DFT results

| Compound | Space group | System | Method | Remark | Isotropic part of the zinc-67 hyperfine coupling [MHz] | ⁶⁷Zn anisotropic hyperfine constant b (A∥ = a + 2b) [MHz] |
|---|---|---|---|---|---|---|
| wurtzite ZnO | P6$_3$mc | oxygen–zinc divacancy, charge +2, spin 1, about Cs symmetry, nucleus: Zn with 4 O at 1.94 to 2.01 Å, 2.01 Å from the atom with the most spin, mean of 2 alike, the higher in isotropic coupling's size of 2 such | PBEsol on HSE06 geometries | the isotropic part lacks core polarization | -7.42 | 1.10 |